SiH₃OC(CH₃)(CHC(CH₃)(O)) adsorbate on Mo(321) by optB88-vdW//rev-vdW-DF2 (remark: the same calculation in rev-vdW-DF2 missed its lab check on binding energies; a lower, chelated state may have been missed; some starts fell apart, so it may be short-lived) → harmonic ΔG_ads at 200 °C, 10 Pa -2.55 eV, harmonic ΔG_ads at 300 °C, 10 Pa -2.22 eV, harmonic ΔG_ads at 400 °C, 10 Pa -1.90 eV
SiH₂F₂/W(110) by RPBE//rev-vdW-DF2 (remark: the same calculation in rev-vdW-DF2 missed its lab check on binding energies) → harmonic ΔG_ads at 200 °C, 10 Pa -0.47 eV, harmonic ΔG_ads at 300 °C, 10 Pa -0.22 eV, harmonic ΔG_ads at 400 °C, 10 Pa 0.03 eV
SiCl₄/t-MoSi₂(112) (Si-terminated) by r2SCAN+rVV10//rev-vdW-DF2 (remark: the same calculation in rev-vdW-DF2 missed its lab check on binding energies) → harmonic ΔG_ads at 200 °C, 10 Pa 0.75 eV, harmonic ΔG_ads at 300 °C, 10 Pa 0.98 eV, harmonic ΔG_ads at 400 °C, 10 Pa 1.21 eV
Al(C2H5)2Cp adsorbed on Al/Sc-terminated Al3Sc(111) by r2SCAN+rVV10//rev-vdW-DF2 (remark: the same calculation in rev-vdW-DF2 missed its lab check on binding energies) → harmonic ΔG_ads at 200 °C, 10 Pa -0.20 eV, harmonic ΔG_ads at 300 °C, 10 Pa 0.12 eV, harmonic ΔG_ads at 400 °C, 10 Pa 0.44 eV
SiCl2I2 adsorbed on Si-terminated CoSi2(111) by r2SCAN+rVV10//rev-vdW-DF2 (remark: the same calculation in rev-vdW-DF2 missed its lab check on binding energies) → harmonic ΔG_ads at 200 °C, 10 Pa 0.76 eV, harmonic ΔG_ads at 300 °C, 10 Pa 1.03 eV, harmonic ΔG_ads at 400 °C, 10 Pa 1.29 eV
CH₂CHCHCO/Ru(0001) by optB88-vdW//rev-vdW-DF2 (remark: the same calculation in rev-vdW-DF2 missed its lab check on binding energies) → harmonic ΔG_ads at 200 °C, 10 Pa -1.70 eV, harmonic ΔG_ads at 300 °C, 10 Pa -1.39 eV, harmonic ΔG_ads at 400 °C, 10 Pa -1.09 eV
CH₃C(CH₂)NH₂/Cu(111) by rev-vdW-DF2 (remark: this method missed its lab check on binding energies) → harmonic ΔG_ads at 200 °C, 10 Pa 0.39 eV, harmonic ΔG_ads at 300 °C, 10 Pa 0.63 eV, harmonic ΔG_ads at 400 °C, 10 Pa 0.87 eV
SiH₃N(CH₃)₂/C49-TiSi₂(021) (Si-terminated, a < c < b) by optB88-vdW//rev-vdW-DF2 (remark: the same calculation in rev-vdW-DF2 missed its lab check on binding energies; the surface itself rearranges) → harmonic ΔG_ads at 200 °C, 10 Pa 0.29 eV, harmonic ΔG_ads at 300 °C, 10 Pa 0.60 eV, harmonic ΔG_ads at 400 °C, 10 Pa 0.90 eV
HI adsorbed on Si-terminated MnP-type RhSi(011) (axes b < a < c) by r2SCAN+rVV10//rev-vdW-DF2 (remark: the same calculation in rev-vdW-DF2 missed its lab check on binding energies; some starts fell apart, so it may be short-lived) → harmonic ΔG_ads at 200 °C, 10 Pa 0.55 eV, harmonic ΔG_ads at 300 °C, 10 Pa 0.77 eV, harmonic ΔG_ads at 400 °C, 10 Pa 0.98 eV
CH3C(CH2)NH2 adsorbed on Ni/Si-terminated NiSi(111) by optB88-vdW//rev-vdW-DF2 (remark: the same calculation in rev-vdW-DF2 missed its lab check on binding energies) → harmonic ΔG_ads at 200 °C, 10 Pa -0.77 eV, harmonic ΔG_ads at 300 °C, 10 Pa -0.46 eV, harmonic ΔG_ads at 400 °C, 10 Pa -0.16 eV
(CH₃)₃CNH₂/Rh(111) by optB88-vdW//rev-vdW-DF2 (remark: the same calculation in rev-vdW-DF2 missed its lab check on binding energies) → harmonic ΔG_ads at 200 °C, 10 Pa -0.21 eV, harmonic ΔG_ads at 300 °C, 10 Pa 0.05 eV, harmonic ΔG_ads at 400 °C, 10 Pa 0.30 eV
SiF3I adsorbed on Ru/Si-terminated CsCl-type RuSi(110) by optB88-vdW//rev-vdW-DF2 (remark: the same calculation in rev-vdW-DF2 missed its lab check on binding energies) → harmonic ΔG_ads at 200 °C, 10 Pa 0.66 eV, harmonic ΔG_ads at 300 °C, 10 Pa 0.91 eV, harmonic ΔG_ads at 400 °C, 10 Pa 1.14 eV
Si₃H₈(ads) on NiSi₂(111) with Si termination by r2SCAN+rVV10//rev-vdW-DF2 (remark: the same calculation in rev-vdW-DF2 missed its lab check on binding energies) → harmonic ΔG_ads at 200 °C, 10 Pa 0.73 eV, harmonic ΔG_ads at 300 °C, 10 Pa 0.97 eV, harmonic ΔG_ads at 400 °C, 10 Pa 1.21 eV
1,3-cyclohexadiene/Ir(111) adsorption system, chd: 1,3-cyclohexadiene by RPBE//rev-vdW-DF2 (remark: the same calculation in rev-vdW-DF2 missed its lab check on binding energies) → harmonic ΔG_ads at 200 °C, 10 Pa 0.61 eV, harmonic ΔG_ads at 300 °C, 10 Pa 0.91 eV, harmonic ΔG_ads at 400 °C, 10 Pa 1.20 eV
Co(EtCp)2 adsorbed on Al/Co-terminated CoAl(110) by rev-vdW-DF2 (remark: this method missed its lab check on binding energies) → harmonic ΔG_ads at 200 °C, 10 Pa -0.22 eV, harmonic ΔG_ads at 300 °C, 10 Pa 0.10 eV, harmonic ΔG_ads at 400 °C, 10 Pa 0.41 eV
Al(CH3)I2 adsorbed on Al-terminated Al3Ti(110) by RPBE//rev-vdW-DF2 (remark: the same calculation in rev-vdW-DF2 missed its lab check on binding energies; some starts fell apart, so it may be short-lived) → harmonic ΔG_ads at 200 °C, 10 Pa 0.32 eV, harmonic ΔG_ads at 300 °C, 10 Pa 0.59 eV, harmonic ΔG_ads at 400 °C, 10 Pa 0.86 eV
CO(ads) on Mo₃Si(110) with Si termination by optB88-vdW//rev-vdW-DF2 (remark: the same calculation in rev-vdW-DF2 missed its lab check on binding energies) → harmonic ΔG_ads at 200 °C, 10 Pa -0.50 eV, harmonic ΔG_ads at 300 °C, 10 Pa -0.27 eV, harmonic ΔG_ads at 400 °C, 10 Pa -0.04 eV
IrAl(110) slab with Al/Ir termination carrying adsorbed Al(acac)(CH₃)₂, acac: acetylacetonate by optB88-vdW//rev-vdW-DF2 (remark: the same calculation in rev-vdW-DF2 missed its lab check on binding energies; a bond is so stretched that an adsorbate may be little more than its pieces) → harmonic ΔG_ads at 200 °C, 10 Pa -0.01 eV, harmonic ΔG_ads at 300 °C, 10 Pa 0.37 eV, harmonic ΔG_ads at 400 °C, 10 Pa 0.74 eV